Simulation summary

| Formula | System | Theory | Remark | Result |
|---|---|---|---|---|
| adsorbate-free Pt(111) | one impact of a neutral 4 eV Xe atom, incident at 45° from the normal, on a line that passes 0.44 Å from Pt at the top and 1.89 Å from Pt at the top, slab at 0 K, depths below the host's highest atom, negative above it | r2SCAN molecular dynamics | one trajectory, not a mean | distance from the projectile to its nearest atom (at 1.3 fs) 4.45 Å; distance from the projectile to its nearest atom (at 27.2 fs) 3.90 Å; distance from the projectile to its nearest atom (at 53.6 fs) 3.37 Å; distance from the projectile to its nearest atom (at 80.1 fs) 2.89 Å; distance from the projectile to its nearest atom (at 107.5 fs) 2.52 Å; distance from the projectile to its nearest atom (at 137.4 fs) 2.47 Å |
| adsorbate-free W(110) | one impact of a neutral 15 eV Ar atom, incident along the normal, aimed at a point 0.1 Å from the highest W atom, on a line that passes 0.10 Å from W at the top and 1.48 Å from W 2.1 Å below the top, slab at 0 K, depths below the host's highest atom, negative above it | r2SCAN molecular dynamics | one trajectory, not a mean | distance from the projectile to its nearest atom (at 51 fs) 2.55 Å; distance from the projectile to its nearest atom (at 61.7 fs) 3.44 Å; distance from the projectile to its nearest atom (at 72.2 fs) 4.26 Å |
| Si(100)-2×1 fully covered by Cl-Si-Si-Cl dimers | one impact of a neutral 35 eV Ar atom, incident along the normal, aimed at a point 0.1 Å from the highest atom, which is Cl, on a line that passes 0.10 Å from Cl 1.9 Å above the top and 0.67 Å from Si at the top, slab at 0 K, depths below the host's highest atom, negative above it | r2SCAN molecular dynamics | one trajectory, not a mean | distance from the projectile to its nearest atom (at 66 fs) 3.57 Å; distance from the projectile to its nearest atom (at 105.4 fs) 3.41 Å; distance from the projectile to its nearest atom (at 147.4 fs) 3.44 Å; distance from the projectile to its nearest atom (at 189.4 fs) 3.68 Å; distance from the projectile to its nearest atom (at 228.4 fs) 4.05 Å |
| bare monoclinic HfO2(-111) | one impact of a neutral 5 eV H atom, incident along the normal, aimed at a point 0.1 Å from the highest Hf atom, on a line that passes 1.69 Å from O at the top and 0.10 Å from Hf 0.9 Å below the top, slab at 0 K, depths below the host's highest atom, negative above it | r2SCAN molecular dynamics | one trajectory, not a mean | distance from the projectile to its nearest atom (at 12.5 fs) 1.79 Å; distance from the projectile to its nearest atom (at 14.5 fs) 2.10 Å; distance from the projectile to its nearest atom (at 16.5 fs) 2.53 Å; distance from the projectile to its nearest atom (at 18.6 fs) 3.03 Å |